Calculated properties

Formula & Space group & System & experiment & Functional & Remark & Result \\
\hline
Al$_{4}$Pd$_{2}$Ir & Cmmm & - & - & r2SCAN meta-GGA & - & V$_{zz}$(Ir) -3.90 ×10²¹ V/m²; quadrupole asymmetry parameter for iridium 0.70; magnitude of e²qQ/h at the Ir site 76.9 MHz; highest pure quadrupole resonance frequency of iridium 41.5 MHz \\
hexagonal close-packed Os & - & - & - & r2SCAN meta-GGA & - & V$_{zz}$(Os) -6.21 ×10²¹ V/m²; quadrupole asymmetry parameter for osmium 0.00; magnitude of e²qQ/h at the Os site 129 MHz; highest pure quadrupole resonance frequency of osmium 64.6 MHz \\
CuDyPbSe$_{3}$ & Pnma & - & - & HSE06 hybrid DFT & 4f levels left out & bandgap calculated with spin–orbit coupling (SOC) 1.68 eV; calculated lowest direct bandgap including spin-orbit interaction 1.88 eV \\
In$_{2}$NbTi$_{3}$N$_{2}$ & P3m1 & - & - & r2SCAN meta-GGA & - & B$_{0}$ 158 GPa \\
Ru5GaAl4 & P4/mmm & - & - & r2SCAN meta-GGA & - & CIE 1976 b* coordinate -8 \\
Ga$_{4}$MgO$_{7}$ & C2/c & Mg on the Ga site, site 8f at 0.12 0.44 0.71, in the growth that favours it most & - & r2SCAN with HSE06 band edges & - & ΔH$_{f}$ (E$_{F}$ = E$_{VBM}$ + E$_{g}$/2) 1.53 eV \\
HfPt9Ga2 & P4/mmm & - & - & r2SCAN meta-GGA & - & V$_{zz}$(Hf) -0.45 ×10²¹ V/m²; magnitude of e²qQ/h at the Hf site 36.4 MHz; highest pure quadrupole resonance frequency of hafnium 7.80 MHz \\
silicon (110) (Fd$\bar{3}$m) with a germanium (110) (Fd$\bar{3}$m) overlayer, lattice match 3 & - & - & the interface of Si with Ge: conduction band offset 0.12 eV (Si's edge is the higher, 298 K, n-n heterojunction, Ge grown on cleaved Si, capacitance-voltage) & r2SCAN+rVV10 & this method missed its lab check & barrier height for electrons going from Si to Ge 0.31 eV \\